Calculated properties

Compound & System & Theory & Remark & Result \\
\hline
w-AlN:Gd with Gd at 16.7% of cation sites & (0001) film at -1% biaxial strain, one quasi-random Al40Gd8N48 cell, uniform polarization reversal through the layered hexagonal structure & DFT (LDA) & not checked against measurements & transition-state energy for polarization switching, relative to the initial polar state 468.0 meV per formula unit; total energy change on polarization reversal with the dopant configuration frozen 7.8 meV per formula unit \\
a-HfO$_{2}$ with an OH site density of 6.7 sites/nm² & reaction O-H* + HfI4 → O-HfI3* + HI at a full inhibitor layer of acetylacetone (enol) (bound by Hacac + OH* → C5H7O2* + H2O; 3.3 per nm²), less one molecule per cell,, 1.19 nm² cell, gas at 10 Pa & transition-state theory on optB88-vdW//r2SCAN+rVV10 & not checked against measurements; an unconfirmed saddle; one patch of a glass that a learned potential made; the separated products may be too high; with estimated vibrations & base-10 logarithm of the per-site net rate in s⁻¹ at 150 °C, assuming no competing reactions -0.4; base-10 logarithm of the per-site net rate in s⁻¹ at 250 °C, assuming no competing reactions 0.3; base-10 logarithm of the per-site net rate in s⁻¹ at 350 °C, assuming no competing reactions 0.0 \\